Calculated properties

Ba4MgCdBi4 in #8
functional: DFT (PBEsol)
polycrystalline transverse sound velocity: 1.540 km/s
elastic-constant Debye temperature T_D: 150.9 K

CoNiVSi3 in I212121
functional: HSE06 hybrid DFT
polycrystalline transverse sound velocity: 4.306 km/s
elastic-constant Debye temperature T_D: 610.4 K

SnPbTi2O6 in I4mm
functional: PET-OMAD-S+D3(BJ) (machine-learned potential)
remark: doubtful: it relaxed to a cell whose proportions differ from the given one's by over 8%
polycrystalline transverse sound velocity: 2.832 km/s
elastic-constant Debye temperature T_D: 408.3 K

Mn2NiPt9 in #164
functional: MACE-MPA-0 (machine-learned potential)
polycrystalline transverse sound velocity: 2.172 km/s
elastic-constant Debye temperature T_D: 294.4 K

BaSrRh4Ge2As2 in #38
functional: HSE06 hybrid DFT
polycrystalline transverse sound velocity: 2.429 km/s
elastic-constant Debye temperature T_D: 293.8 K

Rb2NaTlI4 in #10
functional: DFT-LDA
polycrystalline transverse sound velocity: 1.242 km/s
elastic-constant Debye temperature T_D: 121.3 K

Li3TaSe3S in #8
functional: DFT (PBEsol)
polycrystalline transverse sound velocity: 1.448 km/s
elastic-constant Debye temperature T_D: 168.9 K

CaZn3O4 in Pm-3m
functional: DFT (PBEsol)
polycrystalline transverse sound velocity: 3.683 km/s
elastic-constant Debye temperature T_D: 554.2 K

KTlCu2BrCl3 in #1
functional: HSE06 hybrid DFT
polycrystalline transverse sound velocity: 0.938 km/s
elastic-constant Debye temperature T_D: 100.1 K

CsKPdI4 in Pmmm
functional: HISS
polycrystalline transverse sound velocity: 1.056 km/s
elastic-constant Debye temperature T_D: 96.60 K

Fr2Na3I2Cl3 in #8
functional: PET-MAD-S 1.6 (machine-learned potential)
polycrystalline transverse sound velocity: 1.162 km/s
elastic-constant Debye temperature T_D: 116.8 K

InGaAl2P4 in Amm2
functional: DFT (PBEsol)
polycrystalline transverse sound velocity: 3.497 km/s
elastic-constant Debye temperature T_D: 416.7 K

Al5P3Sb2 in #44
functional: DFT (PBEsol)
polycrystalline transverse sound velocity: 3.369 km/s
elastic-constant Debye temperature T_D: 389.6 K

ScCoC2 in #38
functional: DFT-LDA
polycrystalline transverse sound velocity: 4.584 km/s
elastic-constant Debye temperature T_D: 707.3 K

germylrubidium in #11
functional: DFT (PBEsol)
polycrystalline transverse sound velocity: 1.558 km/s
elastic-constant Debye temperature T_D: 198.4 K

InGa2P3 in Imm2
functional: DFT (PBEsol)
polycrystalline transverse sound velocity: 3.176 km/s
elastic-constant Debye temperature T_D: 376.7 K

CsRbSnBrCl3I2 in C2
functional: DFT (PBEsol)
polycrystalline transverse sound velocity: 1.009 km/s
elastic-constant Debye temperature T_D: 102.6 K

ZrSn3O8 in #71
functional: DFT (PBEsol)
polycrystalline transverse sound velocity: 3.711 km/s
elastic-constant Debye temperature T_D: 533.4 K

Hg6S2TeSe3 in #1
functional: DFT (PBEsol)
polycrystalline transverse sound velocity: 1.333 km/s
elastic-constant Debye temperature T_D: 146.6 K

Rb2Mg2H4ClF in I4/mmm
functional: DFT (PBEsol)
polycrystalline transverse sound velocity: 3.071 km/s
elastic-constant Debye temperature T_D: 403.3 K

MnFe3Co2Ni2 in C222
functional: MEAM (force field)
polycrystalline transverse sound velocity: 2.827 km/s
elastic-constant Debye temperature T_D: 419.0 K

TaNbCo6Al4 in #139
functional: PET-OMat-S (machine-learned potential)
polycrystalline transverse sound velocity: 3.422 km/s
elastic-constant Debye temperature T_D: 489.9 K

Bi2InSbSe6 in Pm
functional: PET-OMat-S (machine-learned potential)
polycrystalline transverse sound velocity: 1.263 km/s
elastic-constant Debye temperature T_D: 134.4 K

Ca2Mg2SnGe in #74
functional: HSE06 hybrid DFT
polycrystalline transverse sound velocity: 3.131 km/s
elastic-constant Debye temperature T_D: 348.4 K